{"compound": "amorphous SiO2 with 4.1 OH per nm²", "system": "tricarbonyl(cycloheptatriene)molybdenum adsorbed on a full inhibitor layer of bis(dimethylamino)dimethylsilane (bound by SiMe2(NMe2)2 + H* → SiC4H12N* + C2H7N; 2.1 per nm²), 1.45 nm² cell", "method": "transition-state theory on HSE06-D3(BJ)//r2SCAN+rVV10", "remark": "not checked against measurements; one patch of a glass that a learned potential made; the slab has a lower form; with estimated vibrations", "Arrhenius Ea for molecular desorption at 250 °C [eV]": 0.77, "common logarithm of k_des in s⁻¹ for the molecularly adsorbed species leaving intact at 150 °C": 8.7, "common logarithm of k_des in s⁻¹ for the molecularly adsorbed species leaving intact at 250 °C": 10.5, "common logarithm of k_des in s⁻¹ for the molecularly adsorbed species leaving intact at 350 °C": 11.7}